Simulation summary

Formula; Method; Remark; Reaction threshold energy from thermochemistry at 0 K [eV]
gas-phase ion-pair formation e⁻ + AlCl(OtBu) → AlCl⁻ + OtBu⁺ (rearranged) + e⁻; CCSD(T)//ωB97X-D3(BJ); not checked against measurements; 8.74